Q: What does r2SCAN with HSE06 band edges give for hafnium-site cadmium in hafnium zirconium oxide HfZrO4 (space group P-1, no. 2) (alloy with ordered site occupancies, growth conditions best suited to forming the defect, μ_Cd − μ_Cd(elemental) = -1.42 eV, μ_Hf − μ_Hf(elemental) = -9.21 eV) (remark: not checked against measurements)?
A: The formation energy at the VBM for charge state 0 is 3.53 eV, the formation energy at the VBM for charge state -2 is 5.86 eV and the defect formation energy at mid-gap is 0.48 eV.

Task: estimate the r2SCAN+rVV10 with HSE06 band edges result for B on S's site in Ge4Se3S (space group P-1) (an ordered alloy, in the growth that favours it most, with chemical potentials relative to the elements of -0.38 eV for B and -0.6 eV for S) (remark: not checked against measurements).
Answer: formation energy at the VBM for charge state +3 3.37 eV and formation energy at the VBM for charge state +2 3.47 eV

Q: What does r2SCAN+rVV10 with HSE06 band edges give for zinc-site vanadium in magnesium zinc selenide MgZnSe2 (space group P-4m2, no. 115) (alloy with ordered site occupancies, growth conditions best suited to forming the defect, μ_V − μ_V(elemental) = -1.16 eV, μ_Zn − μ_Zn(elemental) = -0.67 eV) (remark: not checked against measurements)?
A: The formation energy at the VBM for charge state +2 is -0.45 eV, the formation energy at the VBM for charge state +1 is -0.48 eV, the formation energy at the VBM for charge state 0 is 1.22 eV, the formation energy at the VBM for charge state -1 is 4.57 eV and the defect formation energy at mid-gap is 0.99 eV.

Task: estimate the r2SCAN with HSE06 band edges result for manganese in an interstitial position in scandium aluminum nitride ScAl7N8 (space group Cm, no. 8) (alloy with ordered site occupancies, growth conditions best suited to forming the defect, μ_Mn − μ_Mn(elemental) = 0 eV) (remark: a lower state may be missing; the host itself is unstable; the chemical potentials are unsure; an unsure finite-size correction; not checked against measurements).
Answer: formation energy at the VBM for charge state +4 -3.14 eV and formation energy at the VBM for charge state +3 -2.38 eV

Q: What does r2SCAN with HSE06 band edges give for aluminum-site manganese in gallium aluminum phosphide GaAl3P4 (space group P-43m, no. 215) (alloy with ordered site occupancies, growth conditions best suited to forming the defect, μ_Mn − μ_Mn(elemental) = -0.71 eV, μ_Al − μ_Al(elemental) = -0.98 eV) (remark: not checked against measurements)?
A: The formation energy at the VBM for charge state +2 is 0.94 eV, the formation energy at the VBM for charge state +1 is 0.83 eV, the formation energy at the VBM for charge state 0 is 1.27 eV, the formation energy at the VBM for charge state -1 is 2.08 eV and the defect formation energy at mid-gap is 0.93 eV.

Task: estimate the r2SCAN+rVV10 with HSE06 band edges result for arsenic-site gadolinium in As2Se3 (space group C2/m, no. 12) (site 4i (6 × Se at mean 2.68 Å), chemical potentials Δμ(Gd) = 0 eV and Δμ(As) = 0 eV referenced to the elements) (remark: the guest's 4f shell is frozen; not checked against measurements).
Answer: formation energy at the VBM for charge state +2 -4.07 eV, formation energy at the VBM for charge state 0 -4.65 eV and defect formation energy at mid-gap -4.65 eV

Task: estimate the r2SCAN with HSE06 band edges result for gallium-site silicon in gallium aluminum phosphide Ga3AlP4 (space group P-43m, no. 215) (alloy with ordered site occupancies, growth conditions best suited to forming the defect, μ_Si − μ_Si(elemental) = 0 eV, μ_Ga − μ_Ga(elemental) = -0.69 eV) (remark: not checked against measurements).
Answer: formation energy at the VBM for charge state +1 -0.97 eV, formation energy at the VBM for charge state -1 3.74 eV and defect formation energy at mid-gap 0.17 eV

Task: estimate the r2SCAN+rVV10 with HSE06 band edges result for molybdenum-site potassium in 2H-MoSe2 (optimal growth conditions for doping, K at -2.33 eV and Mo at -2.17 eV on a chemical-potential scale where the pure elements are 0) (remark: not checked against measurements).
Answer: formation energy at the VBM for charge state 0 6.60 eV, formation energy at the VBM for charge state -1 6.95 eV, formation energy at the VBM for charge state -2 7.81 eV and defect formation energy at mid-gap 6.25 eV

Task: estimate the r2SCAN+rVV10 with HSE06 band edges result for ruthenium in an interstitial position in Bi3SbTe6 (space group R-3m, no. 166) (alloy with ordered site occupancies, growth conditions best suited to forming the defect, μ_Ru − μ_Ru(elemental) = -0.92 eV) (remark: a lower state may be missing; not checked against measurements).
Answer: formation energy at the VBM for charge state +3 1.89 eV, formation energy at the VBM for charge state +2 1.85 eV, formation energy at the VBM for charge state +1 2.20 eV, formation energy at the VBM for charge state 0 2.64 eV, formation energy at the VBM for charge state -2 3.94 eV and defect formation energy at mid-gap 2.54 eV

Task: estimate the r2SCAN with HSE06 band edges result for sulfur-site arsenic in Zn4SeS3 (space group P-43m, no. 215) (alloy with ordered site occupancies, growth conditions best suited to forming the defect, μ_As − μ_As(elemental) = -0.22 eV, μ_S − μ_S(elemental) = -1.75 eV) (remark: not checked against measurements).
Answer: formation energy at the VBM for charge state +3 1.22 eV, formation energy at the VBM for charge state +2 0.77 eV, formation energy at the VBM for charge state +1 0.65 eV, formation energy at the VBM for charge state -1 2.20 eV and defect formation energy at mid-gap 0.69 eV

Task: estimate the r2SCAN with HSE06 band edges result for gold in an interstitial position in gallium phosphide GaP (growth conditions chosen to minimise the dopant's formation energy, Au chemical potential 0 eV referenced to the element) (remark: a lower state may be missing; the defect may not keep this charge in a larger cell; an unsure finite-size correction; not checked against measurements).
Answer: formation energy at the VBM for charge state +3 3.02 eV

Q: What does hybrid DFT (HSE06) give for zirconium-site rhodium in monoclinic ZrO2 (space group P21/c, no. 14) (chemical potentials referenced to the elemental phases) (remark: an unsure finite-size correction; a hybrid suits this metal reservoir poorly; not checked against measurements)?
A: The formation energy at the VBM for charge state -5 is 30.23 eV.

Task: estimate the r2SCAN with HSE06 band edges result for indium-site hafnium in indium aluminum phosphide InAl3P4 (space group P-43m, no. 215) (alloy with ordered site occupancies, growth conditions best suited to forming the defect, μ_Hf − μ_Hf(elemental) = -2.12 eV, μ_In − μ_In(elemental) = 0 eV) (remark: not checked against measurements).
Answer: formation energy at the VBM for charge state +1 0.75 eV, formation energy at the VBM for charge state -1 5.44 eV and defect formation energy at mid-gap 1.95 eV

Task: estimate the r2SCAN+rVV10 with HSE06 band edges result for fluorine in an interstitial position in rhombohedral Bi2Se3 (growth conditions chosen to minimise the dopant's formation energy, F chemical potential -3.2 eV referenced to the element) (remark: a lower state may be missing; not checked against measurements).
Answer: formation energy at the VBM for charge state +1 1.07 eV, formation energy at the VBM for charge state -1 1.55 eV and defect formation energy at mid-gap 1.15 eV

Q: What does r2SCAN with HSE06 band edges give for silicon in an interstitial position in magnesium zinc selenide MgZn7Se8 (space group F-43m, no. 216) (alloy with ordered site occupancies, growth conditions best suited to forming the defect, μ_Si − μ_Si(elemental) = 0 eV) (remark: a lower state may be missing; the guest may have taken a host atom's site; an unsure finite-size correction; not checked against measurements)?
A: The formation energy at the VBM for charge state +4 is -0.27 eV.

Q: What does r2SCAN+rVV10 with HSE06 band edges give for phosphorus in an interstitial position in Al4Sb3As (space group P-43m, no. 215) (alloy with ordered site occupancies, growth conditions best suited to forming the defect, μ_P − μ_P(elemental) = -0.98 eV) (remark: a lower state may be missing; not checked against measurements)?
A: The formation energy at the VBM for charge state +2 is 2.46 eV, the formation energy at the VBM for charge state +1 is 2.61 eV, the formation energy at the VBM for charge state 0 is 3.26 eV, the formation energy at the VBM for charge state -1 is 3.84 eV and the defect formation energy at mid-gap is 3.13 eV.

Task: estimate the hybrid DFT (HSE06) result for oxygen-site arsenic in B-Ta2O5 (8f position, 2-fold Ta coordination at mean distance 1.92 Å, μi set to the elemental phases) (remark: an unsure finite-size correction; not checked against measurements).
Answer: formation energy at the VBM for charge state +7 -13.04 eV

Task: estimate the r2SCAN+rVV10 with HSE06 band edges result for tantalum in an interstitial position in 2H-MoTe2 (space group P63/mmc, no. 194) (growth conditions chosen to minimise the dopant's formation energy, Ta chemical potential -0.56 eV referenced to the element) (remark: a lower state may be missing; not converged with the cell's size; not checked against measurements).
Answer: formation energy at the VBM for charge state +1 2.02 eV, formation energy at the VBM for charge state 0 2.44 eV and defect formation energy at mid-gap 2.44 eV

Task: estimate the r2SCAN with HSE06 band edges result for aluminum-site lanthanum in indium aluminum phosphide InAlP2 (space group P-4m2, no. 115) (optimal growth conditions for doping, La at -2.87 eV and Al at -0.74 eV on a chemical-potential scale where the pure elements are 0) (remark: not converged with the cell's size; not checked against measurements).
Answer: formation energy at the VBM for charge state +2 2.89 eV, formation energy at the VBM for charge state +1 2.20 eV, formation energy at the VBM for charge state 0 2.09 eV and defect formation energy at mid-gap 2.09 eV

Task: estimate the r2SCAN with HSE06 band edges result for platinum in an interstitial position in B3 AlP (growth conditions chosen to minimise the dopant's formation energy, Pt chemical potential -1.29 eV referenced to the element) (remark: a lower state may be missing; not checked against measurements).
Answer: formation energy at the VBM for charge state +2 1.83 eV, formation energy at the VBM for charge state +1 2.03 eV, formation energy at the VBM for charge state 0 2.66 eV, formation energy at the VBM for charge state -1 5.50 eV and defect formation energy at mid-gap 2.66 eV

Q: What does r2SCAN with HSE06 band edges + a polaron self-interaction correction give for silicon-site erbium in ZrSiO4 (space group I41/amd, no. 141) (optimal growth conditions for doping, Er at -8.2 eV and Si at -7.11 eV on a chemical-potential scale where the pure elements are 0) (remark: not converged with the cell's size; the guest's 4f shell is frozen; not checked against measurements)?
A: The formation energy at the VBM for charge state 0 is 5.37 eV.

Q: What does r2SCAN with HSE06 band edges give for tantalum in an interstitial position in luzonite-type Ga3AlAs4 (alloy with ordered site occupancies, growth conditions best suited to forming the defect, μ_Ta − μ_Ta(elemental) = -0.51 eV) (remark: a lower state may be missing; not checked against measurements)?
A: The formation energy at the VBM for charge state +2 is 2.71 eV, the formation energy at the VBM for charge state +1 is 3.55 eV, the formation energy at the VBM for charge state 0 is 4.77 eV, the formation energy at the VBM for charge state -1 is 6.41 eV and the defect formation energy at mid-gap is 4.38 eV.

Q: What does r2SCAN+rVV10 with HSE06 band edges + a polaron self-interaction correction give for Sr on Al's site in AlSb (space group F-43m) (in the growth that favours it most, with chemical potentials relative to the elements of -2.3 eV for Sr and -0.42 eV for Al) (remark: not converged with the cell's size; not checked against measurements)?
A: The formation energy at the VBM for charge state 0 is 2.63 eV.

Q: What does r2SCAN with HSE06 band edges give for hafnium-site cobalt in t-HfO2 (optimal growth conditions for doping, Co at -1.77 eV and Hf at -9.07 eV on a chemical-potential scale where the pure elements are 0) (remark: not checked against measurements)?
A: The formation energy at the VBM for charge state +6 is -6.61 eV, the formation energy at the VBM for charge state +5 is -4.46 eV, the formation energy at the VBM for charge state +4 is -3.66 eV, the formation energy at the VBM for charge state +3 is -1.91 eV, the formation energy at the VBM for charge state +2 is -0.47 eV and the formation energy at the VBM for charge state +1 is 1.27 eV.